DFT results

According to one-shot HSE06 on r2SCAN+rVV10 orbitals and geometries, an isolated slab with 6 metal-atom layers built from bulk ferroelectric Pca21 HfO2 in the (001) orientation (polar axis c, 1×2 cell, with 2 × (OH⁻ added on the positive face and H⁺ added on the negative face), doped with 1 Ta for Hf and 1 N for O per 52 Å² cell, dopants in the outermost cation layer at the polarization's negative face) (remark: not checked against measurements; includes a lasting rearrangement of the host) has a solution energy (taking up monoclinic TaON and giving off monoclinic HfO2) of -0.711 eV per Ta.